First-principles data

compound, system, theory, remark, result
gas-phase reaction Zn(C2H5)(dmap) → ZnH(C2H5) + CH3N(CH3)CH2C(CH3)O, dmap: 1-dimethylamino-2-propoxide, rev-vdW-DF2//PBE0-D3(BJ), not checked against measurements, reaction enthalpy at 298 K 133.1 kJ/mol
amorphous oxide with a metal composition of In:Ga:Zn = 3:1:1, "In atom (bonded to 5 O; 3.81 Å from the defect) at an O vacancy (charge +2; the missing O was bonded to 2 In, 1 Ga and 1 Zn; nearest metals Zn at 2.1 Å, In at 2.4 Å, Ga at 2.5 Å, In at 2.7 Å and Zn at 3.3 Å)", LAK on r²SCAN geometries, "such values missed their lab check, which had only other elements; a learned potential made the glass; includes a lasting rearrangement of the glass", quadrupole coupling C_Q of ¹¹⁵In 149 MHz